When an O atom (bonded to 3 In; 3.59 Å from the defect) at an O vacancy holding one H (charge -1; as H on metal; the missing O was bonded to 2 Ga and 1 Zn; nearest metals Ga at 1.9 Å, Zn at 2.1 Å, Ga at 2.7 Å, Ga at 3.1 Å and Zn at 3.4 Å) in am-InGaZnO4 is calculated with HSE06 on r2SCAN geometries (remark: such values missed their lab check; a learned potential made the glass; it may ionize in a larger cell; metals trap two of the electrons, and in HSE06 such forms are almost never as stable as charge +1), the electric quadrupole coupling constant C_Q of the O-17 nucleus is 5.01 MHz.